Relaxed structures from a DFT study of interstitial Pd at the Lomer edge dislocation in Si (Fd-3m)

They can include metastable forms and reference structures, such as a clean host or a free molecule. Learned potentials proposed many of the starting structures, and made any amorphous part.

The defect in the dipole's cell (PdSi560), relaxed in r2SCAN:
561
Lattice="19.118 -19.3038 -1.9265 19.1181 19.3038 1.9234 0 0 15.3992" pbc="T T T"
Si 19.206 -17.247 -0.004
Si 21.221 -15.865 -0.004
Si 17.403 -15.831 -0.008
Si 15.893 -11.682 0.001
Si 19.63 -11.738 -0.003
Si 23.469 -11.733 -0.007
Si 12.125 -11.559 0.003
Si 25.447 -10.37 -0.009
Si 10.194 -10.294 0.002
Si 14.049 -10.296 0.001
Si 17.782 -10.32 -0.001
Si 21.552 -10.344 -0.005
Si 8.273 -6.474 0
Si 12.114 -6.473 0
Si 15.824 -6.311 -0.001
Si 19.528 -6.195 -0.003
Si 23.394 -6.166 -0.006
Si 27.351 -6.029 -0.006
Si 31.274 -6.03 -0.006
Si 10.193 -5.239 0
Si 6.491 -5.024 -0.001
Si 13.896 -5.024 -0.001
Si 17.575 -4.816 -0.002
Si 21.391 -4.806 -0.004
Si 25.285 -4.739 -0.008
Si 33.34 -4.74 -0.008
Si 29.312 -4.56 0.001
Si 9.003 -1.245 -0.001
Si 11.384 -1.246 -0.001
Si 5.413 -0.766 -0.001
Si 14.973 -0.765 -0.003
Si 1.544 -0.709 -0.002
Si 18.844 -0.709 -0.003
Si 22.715 -0.667 -0.005
Si 35.91 -0.666 -0.006
Si 26.655 -0.546 -0.004
Si 31.971 -0.546 -0.005
Si 18.868 -18.591 1.921
Si 17.585 -14.481 1.922
Si 21.398 -14.494 1.921
Si 19.535 -13.104 1.922
Si 23.398 -13.134 1.92
Si 15.826 -12.996 1.925
Si 10.194 -9.014 1.926
Si 14.049 -9.011 1.925
Si 17.782 -8.985 1.924
Si 21.551 -8.953 1.921
Si 25.445 -8.937 1.915
Si 29.312 -8.928 1.916
Si 8.262 -7.749 1.925
Si 12.125 -7.748 1.925
Si 15.892 -7.624 1.924
Si 19.625 -7.562 1.922
Si 23.468 -7.567 1.92
Si 27.37 -7.49 1.91
Si 10.193 -3.994 1.924
Si 6.584 -3.723 1.924
Si 13.803 -3.723 1.924
Si 17.384 -3.46 1.922
Si 21.208 -3.436 1.921
Si 25.153 -3.342 1.916
Si 33.473 -3.343 1.916
Si 29.313 -3.097 1.937
Si 8.505 -2.478 1.924
Si 11.882 -2.479 1.924
Si 4.989 -2.099 1.924
Si 15.398 -2.098 1.923
Si 19.191 -2.052 1.922
Si 23.046 -2.018 1.921
Si 35.578 -2.018 1.92
Si 27.039 -1.888 1.925
Si 31.586 -1.888 1.925
Si 7.941 1.896 1.922
Si 12.446 1.895 1.922
Si 3.942 2.022 1.923
Si 16.445 2.023 1.922
Si 20.301 2.057 1.921
Si 24.083 2.111 1.913
Si 34.542 2.112 1.911
Si 27.642 2.456 1.938
Si 30.984 2.455 1.938
Si 10.193 3.112 1.921
Si 6.047 3.344 1.922
Si 14.34 3.343 1.922
Si 18.285 3.439 1.921
Si 22.104 3.472 1.918
Si 25.712 3.702 1.937
Si 32.913 3.703 1.936
Si 29.313 3.986 1.935
Si 8.257 7.484 1.92
Si 12.13 7.484 1.92
Si 16.037 7.57 1.92
Si 19.877 7.565 1.922
Si 23.613 7.621 1.925
Si 27.381 7.744 1.926
Si 10.194 8.928 1.918
Si 14.058 8.934 1.918
Si 17.954 8.958 1.922
Si 21.724 8.983 1.923
Si 25.457 9.008 1.925
Si 23.681 12.992 1.923
Si 16.113 13.137 1.921
Si 19.978 13.108 1.922
Si 18.115 14.497 1.922
Si 21.93 14.487 1.923
Si 19.207 -17.247 3.847
Si 21.222 -15.864 3.847
Si 17.401 -15.835 3.849
Si 15.893 -11.682 3.85
Si 19.63 -11.737 3.847
Si 23.47 -11.731 3.845
Si 25.449 -10.367 3.844
Si 17.782 -10.321 3.848
Si 21.553 -10.343 3.846
Si 12.114 -6.473 3.85
Si 15.824 -6.311 3.849
Si 19.528 -6.194 3.847
Si 23.395 -6.164 3.845
Si 27.343 -6.05 3.833
Si 31.281 -6.051 3.833
Si 10.193 -5.239 3.85
Si 6.491 -5.024 3.849
Si 13.896 -5.024 3.849
Si 17.575 -4.816 3.848
Si 21.391 -4.805 3.847
Si 25.288 -4.739 3.84
Si 33.336 -4.739 3.84
Si 29.312 -4.613 3.821
Si 9.003 -1.246 3.849
Si 11.384 -1.247 3.849
Si 5.417 -0.766 3.849
Si 14.969 -0.765 3.847
Si 1.554 -0.709 3.848
Si 18.834 -0.709 3.847
Si 22.693 -0.667 3.845
Si 35.932 -0.667 3.844
Si 26.58 -0.529 3.831
Si 32.047 -0.529 3.831
Si 7.549 0.545 3.848
Si 12.837 0.545 3.848
Si 3.613 0.669 3.848
Si 16.774 0.669 3.847
Si 20.639 0.713 3.846
Si 24.474 0.789 3.837
Si 34.153 0.79 3.835
Si 10.194 4.573 3.846
Si 6.171 4.742 3.847
Si 14.216 4.741 3.847
Si 18.108 4.809 3.847
Si 21.922 4.821 3.847
Si 8.232 6.037 3.846
Si 12.155 6.037 3.846
Si 16.107 6.169 3.847
Si 19.971 6.199 3.847
Si 23.68 6.308 3.848
Si 17.955 10.349 3.847
Si 21.724 10.319 3.848
Si 25.457 10.292 3.849
Si 14.061 10.366 3.842
Si 16.038 11.736 3.846
Si 19.88 11.741 3.848
Si 23.613 11.68 3.848
Si 12.136 11.813 3.837
Si 22.121 15.843 3.847
Si 18.297 15.867 3.847
Si 20.314 17.251 3.847
Si 12.126 -11.558 3.852
Si 10.194 -10.294 3.851
Si 14.05 -10.295 3.85
Si 8.273 -6.474 3.85
Si 28.098 1.215 3.892
Si 30.529 1.216 3.892
Si 25.609 5.019 3.851
Si 33.015 5.02 3.851
Si 29.313 5.236 3.856
Si 27.391 6.47 3.852
Si 31.233 6.47 3.851
Pd 29.313 -0.962 4.968
Si 29.31 -3.184 5.738
Si 18.856 -18.592 5.772
Si 17.586 -14.481 5.774
Si 21.398 -14.494 5.772
Si 19.536 -13.103 5.773
Si 23.398 -13.134 5.771
Si 15.828 -12.993 5.776
Si 10.194 -9.014 5.776
Si 14.049 -9.011 5.775
Si 17.782 -8.985 5.773
Si 21.552 -8.953 5.771
Si 25.449 -8.932 5.77
Si 29.312 -8.925 5.768
Si 8.262 -7.749 5.775
Si 12.125 -7.748 5.775
Si 15.892 -7.624 5.774
Si 19.626 -7.562 5.772
Si 23.469 -7.566 5.77
Si 27.376 -7.481 5.768
Si 10.193 -3.994 5.774
Si 6.584 -3.724 5.775
Si 13.803 -3.724 5.774
Si 17.384 -3.46 5.773
Si 21.208 -3.434 5.772
Si 25.158 -3.334 5.76
Si 33.465 -3.334 5.76
Si 8.505 -2.479 5.774
Si 11.882 -2.479 5.774
Si 4.989 -2.099 5.774
Si 15.397 -2.098 5.772
Si 19.191 -2.052 5.772
Si 23.047 -2.018 5.769
Si 35.576 -2.018 5.768
Si 27.015 -1.84 5.764
Si 31.609 -1.838 5.763
Si 7.941 1.896 5.773
Si 12.446 1.895 5.773
Si 3.943 2.023 5.773
Si 16.445 2.023 5.772
Si 20.3 2.057 5.772
Si 24.087 2.109 5.776
Si 34.538 2.11 5.774
Si 27.619 2.48 5.795
Si 31.007 2.479 5.796
Si 10.193 3.112 5.772
Si 6.047 3.344 5.772
Si 14.339 3.344 5.772
Si 18.284 3.439 5.772
Si 22.105 3.468 5.774
Si 25.695 3.723 5.778
Si 32.93 3.723 5.778
Si 29.313 3.988 5.778
Si 8.258 7.485 5.771
Si 12.13 7.485 5.771
Si 16.035 7.571 5.772
Si 19.876 7.565 5.773
Si 23.613 7.621 5.774
Si 27.38 7.745 5.776
Si 10.194 8.928 5.769
Si 14.056 8.936 5.771
Si 17.953 8.959 5.772
Si 21.724 8.983 5.773
Si 25.456 9.008 5.774
Si 23.681 12.992 5.773
Si 16.111 13.139 5.771
Si 19.977 13.109 5.773
Si 18.114 14.499 5.772
Si 21.929 14.487 5.773
Si 19.203 -17.248 7.697
Si 21.219 -15.865 7.696
Si 17.398 -15.835 7.7
Si 15.894 -11.681 7.701
Si 19.63 -11.737 7.698
Si 23.47 -11.731 7.695
Si 12.126 -11.558 7.702
Si 25.449 -10.367 7.695
Si 10.194 -10.294 7.701
Si 14.049 -10.295 7.7
Si 17.783 -10.319 7.699
Si 21.553 -10.343 7.696
Si 8.273 -6.475 7.701
Si 12.114 -6.474 7.7
Si 15.824 -6.312 7.699
Si 19.528 -6.195 7.697
Si 23.397 -6.161 7.693
Si 27.351 -6.027 7.691
Si 31.274 -6.028 7.691
Si 10.193 -5.24 7.7
Si 6.491 -5.025 7.7
Si 13.896 -5.025 7.699
Si 17.575 -4.816 7.698
Si 21.391 -4.806 7.696
Si 25.289 -4.731 7.688
Si 33.336 -4.732 7.688
Si 29.313 -4.557 7.707
Si 9.003 -1.246 7.698
Si 11.384 -1.246 7.699
Si 5.413 -0.766 7.699
Si 14.973 -0.765 7.697
Si 1.546 -0.709 7.698
Si 18.842 -0.709 7.697
Si 22.712 -0.666 7.695
Si 35.912 -0.665 7.694
Si 26.632 -0.526 7.704
Si 31.994 -0.525 7.704
Si 7.547 0.545 7.698
Si 12.839 0.545 7.697
Si 3.608 0.669 7.698
Si 16.779 0.669 7.697
Si 20.65 0.712 7.696
Si 24.51 0.779 7.704
Si 34.116 0.781 7.703
Si 28.121 1.236 7.708
Si 30.505 1.236 7.709
Si 10.194 4.574 7.697
Si 6.171 4.742 7.697
Si 14.216 4.742 7.697
Si 18.108 4.809 7.697
Si 21.921 4.822 7.699
Si 25.606 5.023 7.703
Si 33.019 5.023 7.703
Si 29.313 5.237 7.702
Si 8.232 6.038 7.696
Si 12.155 6.037 7.696
Si 16.107 6.169 7.697
Si 19.971 6.199 7.698
Si 23.678 6.31 7.7
Si 27.391 6.47 7.701
Si 31.234 6.471 7.7
Si 17.954 10.349 7.697
Si 21.724 10.319 7.698
Si 25.457 10.292 7.699
Si 14.058 10.372 7.696
Si 16.037 11.737 7.696
Si 19.879 11.741 7.697
Si 23.613 11.68 7.698
Si 12.131 11.822 7.695
Si 22.121 15.843 7.698
Si 18.297 15.87 7.697
Si 20.314 17.252 7.696
Si 18.852 -18.592 9.621
Si 17.584 -14.482 9.624
Si 21.397 -14.495 9.621
Si 19.535 -13.104 9.623
Si 23.397 -13.134 9.62
Si 15.826 -12.994 9.626
Si 10.194 -9.015 9.627
Si 14.048 -9.012 9.626
Si 17.781 -8.986 9.625
Si 21.552 -8.952 9.62
Si 25.449 -8.929 9.618
Si 29.312 -8.922 9.618
Si 8.262 -7.75 9.626
Si 12.125 -7.749 9.625
Si 15.892 -7.624 9.625
Si 19.625 -7.563 9.623
Si 23.469 -7.564 9.618
Si 27.376 -7.477 9.616
Si 10.193 -3.994 9.624
Si 6.583 -3.723 9.624
Si 13.804 -3.723 9.624
Si 17.386 -3.46 9.622
Si 21.212 -3.435 9.621
Si 25.159 -3.338 9.617
Si 33.466 -3.339 9.618
Si 29.313 -3.089 9.621
Si 8.505 -2.479 9.623
Si 11.882 -2.479 9.624
Si 4.987 -2.099 9.623
Si 15.399 -2.098 9.622
Si 19.194 -2.053 9.622
Si 23.051 -2.018 9.619
Si 35.573 -2.018 9.619
Si 27.048 -1.885 9.619
Si 31.577 -1.885 9.618
Si 7.94 1.895 9.623
Si 12.447 1.895 9.622
Si 3.941 2.022 9.623
Si 16.447 2.022 9.622
Si 20.304 2.056 9.622
Si 24.093 2.108 9.628
Si 34.532 2.109 9.626
Si 27.624 2.478 9.63
Si 31.002 2.478 9.631
Si 10.193 3.112 9.622
Si 6.046 3.344 9.622
Si 14.341 3.343 9.622
Si 18.287 3.438 9.622
Si 22.109 3.467 9.625
Si 25.7 3.721 9.628
Si 32.925 3.722 9.627
Si 29.313 3.992 9.628
Si 8.258 7.486 9.621
Si 12.13 7.486 9.621
Si 16.036 7.572 9.622
Si 19.876 7.566 9.623
Si 23.612 7.622 9.625
Si 27.38 7.745 9.626
Si 10.194 8.93 9.62
Si 14.057 8.937 9.621
Si 17.953 8.959 9.622
Si 21.723 8.984 9.623
Si 25.457 9.008 9.624
Si 23.681 12.992 9.623
Si 16.11 13.142 9.619
Si 19.977 13.108 9.623
Si 18.114 14.498 9.622
Si 21.929 14.486 9.623
Si 19.202 -17.248 11.546
Si 21.218 -15.866 11.545
Si 17.394 -15.84 11.547
Si 19.631 -11.736 11.546
Si 23.47 -11.73 11.544
Si 25.45 -10.365 11.543
Si 21.553 -10.342 11.544
Si 12.114 -6.473 11.55
Si 15.824 -6.311 11.549
Si 19.528 -6.194 11.547
Si 23.395 -6.164 11.544
Si 27.35 -6.029 11.541
Si 31.275 -6.029 11.541
Si 10.193 -5.239 11.549
Si 6.49 -5.024 11.549
Si 13.897 -5.024 11.549
Si 17.576 -4.816 11.547
Si 21.392 -4.806 11.546
Si 25.286 -4.736 11.542
Si 33.339 -4.737 11.542
Si 29.313 -4.563 11.541
Si 9.003 -1.245 11.548
Si 11.384 -1.246 11.549
Si 5.412 -0.766 11.548
Si 14.974 -0.765 11.547
Si 1.543 -0.709 11.548
Si 18.845 -0.709 11.547
Si 22.718 -0.666 11.546
Si 35.907 -0.666 11.544
Si 26.659 -0.54 11.547
Si 31.967 -0.54 11.547
Si 7.546 0.545 11.547
Si 12.84 0.545 11.547
Si 3.606 0.668 11.548
Si 16.781 0.669 11.546
Si 20.654 0.712 11.546
Si 24.524 0.769 11.547
Si 34.102 0.77 11.546
Si 10.194 4.574 11.546
Si 6.171 4.742 11.547
Si 14.216 4.741 11.547
Si 18.109 4.809 11.547
Si 21.923 4.821 11.549
Si 8.232 6.038 11.546
Si 12.155 6.038 11.546
Si 16.107 6.169 11.547
Si 19.972 6.199 11.548
Si 21.725 10.318 11.549
Si 25.457 10.291 11.55
Si 14.057 10.374 11.545
Si 17.954 10.351 11.546
Si 16.037 11.739 11.544
Si 19.88 11.74 11.548
Si 23.614 11.679 11.548
Si 12.13 11.826 11.543
Si 22.119 15.843 11.547
Si 18.294 15.869 11.547
Si 20.311 17.251 11.546
Si 15.89 -11.685 11.554
Si 12.125 -11.561 11.554
Si 10.194 -10.295 11.552
Si 14.048 -10.296 11.551
Si 17.78 -10.322 11.55
Si 8.273 -6.474 11.55
Si 28.121 1.244 11.554
Si 30.504 1.244 11.555
Si 25.608 5.022 11.553
Si 33.017 5.023 11.552
Si 29.313 5.237 11.553
Si 23.68 6.309 11.55
Si 27.391 6.471 11.552
Si 31.233 6.471 11.551
Si 18.854 -18.592 13.471
Si 17.586 -14.479 13.468
Si 21.397 -14.495 13.469
Si 19.536 -13.102 13.469
Si 23.397 -13.135 13.468
Si 15.821 -13 13.479
Si 10.194 -9.014 13.476
Si 14.049 -9.011 13.475
Si 17.782 -8.985 13.473
Si 21.551 -8.953 13.47
Si 25.45 -8.93 13.468
Si 29.312 -8.922 13.468
Si 8.262 -7.749 13.475
Si 12.125 -7.748 13.475
Si 15.892 -7.624 13.474
Si 19.625 -7.562 13.471
Si 23.468 -7.567 13.469
Si 27.376 -7.476 13.467
Si 10.193 -3.994 13.474
Si 6.583 -3.723 13.474
Si 13.804 -3.723 13.473
Si 17.386 -3.46 13.472
Si 21.212 -3.436 13.47
Si 25.16 -3.34 13.468
Si 33.466 -3.341 13.468
Si 29.313 -3.106 13.47
Si 8.505 -2.478 13.473
Si 11.882 -2.479 13.474
Si 4.987 -2.099 13.473
Si 15.399 -2.098 13.472
Si 19.194 -2.053 13.471
Si 23.052 -2.02 13.47
Si 35.572 -2.019 13.469
Si 27.054 -1.893 13.469
Si 31.571 -1.893 13.469
Si 7.94 1.895 13.472
Si 12.447 1.895 13.472
Si 3.94 2.022 13.472
Si 16.448 2.022 13.471
Si 20.304 2.055 13.471
Si 24.1 2.101 13.472
Si 34.525 2.102 13.471
Si 27.623 2.476 13.48
Si 31.002 2.476 13.48
Si 10.193 3.111 13.471
Si 6.045 3.344 13.471
Si 14.341 3.343 13.471
Si 18.288 3.438 13.471
Si 22.113 3.463 13.472
Si 25.701 3.72 13.478
Si 32.924 3.721 13.478
Si 29.313 3.989 13.477
Si 8.258 7.487 13.47
Si 12.13 7.487 13.47
Si 16.035 7.572 13.471
Si 19.876 7.567 13.471
Si 23.616 7.618 13.478
Si 27.381 7.743 13.478
Si 10.194 8.931 13.469
Si 14.056 8.938 13.47
Si 17.953 8.96 13.47
Si 21.726 8.981 13.475
Si 25.458 9.007 13.475
Si 23.681 12.992 13.473
Si 16.112 13.139 13.471
Si 19.977 13.108 13.472
Si 18.114 14.498 13.471
Si 21.929 14.487 13.472
Si 7.547 0.545 15.397
Si 12.839 0.545 15.397
Si 3.607 0.669 15.398
Si 16.78 0.669 15.396
Si 20.652 0.712 15.395
Si 24.521 0.768 15.396
Si 34.105 0.769 15.395
Si 28.122 1.235 15.4
Si 30.503 1.235 15.401
Si 10.194 4.573 15.395
Si 6.171 4.742 15.396
Si 14.216 4.741 15.396
Si 18.109 4.809 15.395
Si 21.921 4.823 15.393
Si 25.615 5.012 15.41
Si 33.01 5.012 15.41
Si 29.313 5.229 15.405
Si 8.232 6.037 15.394
Si 12.155 6.037 15.394
Si 16.108 6.168 15.395
Si 19.971 6.201 15.395
Si 23.685 6.303 15.403
Si 27.393 6.466 15.403
Si 31.232 6.467 15.403
Si 17.955 10.349 15.396
Si 21.724 10.319 15.398
Si 25.457 10.292 15.399
Si 14.057 10.373 15.395
Si 16.038 11.736 15.395
Si 19.88 11.741 15.397
Si 23.614 11.68 15.398
Si 12.13 11.827 15.394
Si 22.119 15.843 15.397
Si 18.294 15.868 15.396
Si 20.311 17.251 15.396
